Computed values

Crystal & Symmetry & Case & Functional & Remark & γ$_{surf}$ [J m⁻²] \\
\hline
Pt$_{4}$RhTa$_{5}$(110) surface & P4/mmm & 7.9-Å-thick slab & r2SCAN+SOC & doubtful: it includes the strain energy of another functional's geometry & 2.80 \\
Au$_{2}$GdSi$_{2}$(100) surface & I4/mmm & 8.5-Å-thick slab & PET-OMat-S (machine-learned potential) & - & 1.13 \\
melilite-type Pr$_{2}$Be$_{2}$GeO$_{7}$(100) surface & - & 3.8-Å-thick slab & DFT (r2SCAN) & not the ground state & 1.25 \\
Co4PdAl5 & P4/mmm & (110) surface, 7.9 Å film & DFT-PBEsol & - & 2.29 \\
Ti4CoCu3 & I4mm & (100) surface, 10.7 Å film & EAM (force field) & - & 1.55 \\
ZnIrZr$_{2}$(010) surface & P2$_{1}$/m & 6.5-Å-thick slab & DFT (r2SCAN) & - & 1.90 \\
IrMn$_{2}$Si(110) surface & F-43m & 4.1-Å-thick slab & DFT (r2SCAN) & - & 1.19 \\
Sr2GeO4 & Fddd & (010) surface, 7.8 Å film & OFR2 & doubtful: it includes the strain energy of another functional's geometry & 1.09 \\
TiRhP & P-62m & (10-10) surface, 10.8 Å film & DFT-PBEsol & - & 2.55 \\
PdLaGe$_{2}$Si(100) surface & I4mm & 11.1-Å-thick slab & hybrid DFT (HSE06) & doubtful: it includes the strain energy of another functional's geometry & 0.95 \\
Bi$_{2}$BaLi$_{4}$(10-11) surface & R-3m & 12.4-Å-thick slab & r2SCAN+D3(BJ) & - & 0.56 \\
Zr$_{3}$GeO(110) surface & Cmcm & 6.7-Å-thick slab & DFT (LDA) & doubtful: it includes the strain energy of another functional's geometry & 2.10 \\
InCaAs(100) surface & P4/nmm & 12.5-Å-thick slab & PET-OMAD-S (machine-learned potential) & - & 0.74 \\
HgRbBr$_{3}$(001) surface & C2/m & 15.3-Å-thick slab & DFT (r2SCAN) & - & 0.09 \\
Fe$_{4}$YGe$_{2}$(100) surface & P4$_{2}$/mnm & 3.6-Å-thick slab & PET-OMat-S (machine-learned potential) & - & 1.74 \\
ZrTaC & C2/m & (110) surface, 12.1 Å film & DFT (r2SCAN) & - & 2.84 \\
pyrite-type palladium dinitride(110) surface & - & 6.9-Å-thick slab & DFT-PBEsol & doubtful: a label or description may not fit the structure that was computed & -0.35 \\
Nb$_{2}$Ta$_{8}$Zr(001) surface & C2/m & 21.4-Å-thick slab & hybrid DFT (HSE06) & doubtful: it includes the strain energy of another functional's geometry & 2.64 \\
Sn$_{4}$AgAuNi$_{2}$(010) surface & C2/m & 8.2-Å-thick slab & PET-OMat-S (machine-learned potential) & - & 0.79 \\
AlInAg$_{2}$Sc$_{4}$(10-10) surface & R-3m & 7.0-Å-thick slab & DFT (LDA) & doubtful: it includes the strain energy of another functional's geometry & 1.56 \\
Co$_{4}$Rh$_{2}$Ir(100) surface & C2/m & 4.2-Å-thick slab & MACE-MPA-0 (machine-learned potential) & - & 2.12 \\
WSi$_{2}$C$_{3}$(100) surface & I-4m2 & 9.3-Å-thick slab & hybrid DFT (HSE06) & doubtful: it includes the strain energy of another functional's geometry & 1.60 \\
CuCs$_{5}$Sb$_{2}$(11-20) surface & R-3m & 12.7-Å-thick slab & hybrid DFT (HSE06) & - & 0.20 \\
NiIr$_{2}$(110) surface & I4/mmm & 9.5-Å-thick slab & mBEEF & doubtful: it includes the strain energy of another functional's geometry & 2.99 \\